crystal; symmetry; case; method; remark; result
BaSbO3; C2/m; +2.25% uniaxial strain along [001], other dimensions held; DFT (PBEsol); -; "strain energy per atom 4.844 meV per atom; uniaxial stress σ (positive in tension) 4.822 GPa"
Ge6S3Se2Te; Cm; (001) in-plane biaxial strain of -2.4%; PET-OMAD-S (machine-learned potential); -; "strain energy per atom 7.962 meV per atom; avg. in-plane stress (+ = tension) -2.277 GPa"
Sn4Ge4SeSTe6; P-1; (001) in-plane biaxial strain of +1.2%; PET-MAD-S 1.6 (machine-learned potential); -; "strain energy per atom 2.167 meV per atom; avg. in-plane stress (+ = tension) 1.020 GPa"
CoPt3Al12; P4/mmm; -2.25% biaxial (001) strain at constant perpendicular cell length; PET-MAD-S 1.6 (machine-learned potential); -; "strain energy per atom 15.09 meV per atom; avg. in-plane stress (+ = tension) -8.048 GPa"
Sc3P2Bi; P6_3/mmc; uniaxial strain ∥ [0001]: -1.5%; DFT (PBEsol); -; "strain energy per atom 1.434 meV per atom; uniaxial stress σ (positive in tension) -1.531 GPa"
In2Ga2AlSb5; C222_1; (001) in-plane biaxial strain of +1%; DFT (PBEsol); -; "strain energy per atom 1.227 meV per atom; avg. in-plane stress (+ = tension) 0.650 GPa"
Tl2VSCl5; I4mm; +3% biaxial (001) strain at constant perpendicular cell length; DFT (PBEsol); -; "strain energy per atom 5.274 meV per atom; avg. in-plane stress (+ = tension) 1.209 GPa"
C4H16Cl6N2Pt; Immm; -2.4% uniaxial strain along [100], other dimensions held; r2SCAN+rVV10; -; "strain energy per atom 0.600 meV per atom; uniaxial stress σ (positive in tension) -0.651 GPa"
Ba3BiAs4; Immm; uniaxial strain ∥ [001]: +1.5%; rVV10; -; "strain energy per atom 1.026 meV per atom; uniaxial stress σ (positive in tension) 0.642 GPa"
SrPbCu4O6; C2/m; uniaxial strain ∥ [100]: -3%; GAM; -; "strain energy per atom 6.450 meV per atom; uniaxial stress σ (positive in tension) -4.689 GPa"
NaNCO; R3m; (0001) in-plane biaxial strain of -1.2%; SevenNet-0 (machine-learned potential); -; "strain energy per atom 0.566 meV per atom; avg. in-plane stress (+ = tension) -0.528 GPa"
γ-TeO2; -; uniaxial strain ∥ [001]: -1%; PET-MAD-S 1.6 (machine-learned potential); -; "strain energy per atom 0.229 meV per atom; uniaxial stress σ (positive in tension) -0.469 GPa"
Lu3ScHfN4; Cm; [010], [100] shear strain component = +4.5%; PET-OMat-S (machine-learned potential); -; "strain energy per atom 9.633 meV per atom; shear stress σs 4.694 GPa"
InN; P42/mnm; -1.5% biaxial strain in the (001) plane, other dimensions held; AM05; -; "strain energy per atom 6.376 meV per atom; avg. in-plane stress (+ = tension) -3.919 GPa"
moissanite-6H (SiC); -; [11-20], [1-100] shear strain component = +5.4%; PET-OMAD-S (machine-learned potential); -; "strain energy per atom 16.63 meV per atom; shear stress σs 9.569 GPa"
La2O3; Pnma; (100) in-plane biaxial strain of +0.5%; PET-OMat-S+D3(BJ) (machine-learned potential); -; "strain energy per atom 0.428 meV per atom; avg. in-plane stress (+ = tension) 0.878 GPa"
ZnN6; C2; +2.4% biaxial strain in the (010) plane; CHGNet 0.3.0 (machine-learned potential); -; "strain energy per atom 0.809 meV per atom; avg. in-plane stress (+ = tension) 0.302 GPa"
SnGe4Se5; Immm; uniaxial strain ∥ [001]: -2%; SOGGA11; -; "strain energy per atom 2.811 meV per atom; uniaxial stress σ (positive in tension) -1.774 GPa"
CuIn2Bi; R3m; (0001) in-plane biaxial strain of +2.4%; SevenNet-0 (machine-learned potential); -; "strain energy per atom 2.638 meV per atom; avg. in-plane stress (+ = tension) 0.714 GPa"
CSi7; P-4m2; uniaxial [110] strain of +3%, laterally clamped; MACE-MPA-0 (machine-learned potential); -; "strain energy per atom 5.535 meV per atom; uniaxial stress σ (positive in tension) 3.323 GPa"
Hf2Pt2S3Se5; P3m1; uniaxial strain ∥ [1-100]: -2%; r2SCAN+D3(BJ); -; "strain energy per atom 3.921 meV per atom; uniaxial stress σ (positive in tension) -2.735 GPa"
CePt; Cmcm; uniaxial [100] strain of +3.6%, laterally clamped; PET-OMat-S (machine-learned potential); -; "strain energy per atom 10.64 meV per atom; uniaxial stress σ (positive in tension) 3.849 GPa"
HfRhP; Pnma; (001) in-plane biaxial strain of -1.5%; HSE03; -; "strain energy per atom 8.742 meV per atom; avg. in-plane stress (+ = tension) -6.377 GPa"
C6H11NO2; P-1; uniaxial strain ∥ [010]: +1%; rVV10; -; strain energy per atom -0.042 meV per atom
NaRhF6; R-3; +1% biaxial (0001) strain at constant perpendicular cell length; DFT (PBEsol); doubtful: the cell may not be fully relaxed; strain energy per atom -0.349 meV per atom
stannite-type Cu2ZnSiTe4; -; (110) in-plane biaxial strain of +3%; PET-OMat-S (machine-learned potential); -; "strain energy per atom 14.64 meV per atom; avg. in-plane stress (+ = tension) 2.730 GPa"
NaLa2TaO6; P2_1/c; [010], [001] shear strain component = +3%; PET-OMat-S (machine-learned potential); -; "strain energy per atom 2.326 meV per atom; shear stress σs 1.749 GPa"
Ni2AgCu2Al5; C2/m; +2.4% biaxial strain in the (010) plane, other dimensions held; SevenNet-0 (machine-learned potential); -; "strain energy per atom 11.03 meV per atom; avg. in-plane stress (+ = tension) 4.826 GPa"
Ru5Rh; C2/m; (001) in-plane biaxial strain of -2.4%; SevenNet-0 (machine-learned potential); -; "strain energy per atom 10.60 meV per atom; avg. in-plane stress (+ = tension) -5.613 GPa"
LaLi3Al2; P6/mmm; uniaxial strain ∥ [11-20]: -0.5%; MACE-MPA-0 (machine-learned potential); -; "strain energy per atom -0.038 meV per atom; uniaxial stress σ (positive in tension) 0.125 GPa"
hcp Al; P63/mmc; +3.6% shear strain between [0001] and [11-20]; LAK; doubtful: the k-mesh, or the interpolation on it, may be too coarse; "strain energy per atom 2.760 meV per atom; shear stress σs 1.202 GPa"
C17H15NO4; P1; +1% biaxial strain in the (001) plane; PET-MAD-S 1.6+D3(BJ) (machine-learned potential); -; "strain energy per atom 0.042 meV per atom; avg. in-plane stress (+ = tension) 0.097 GPa"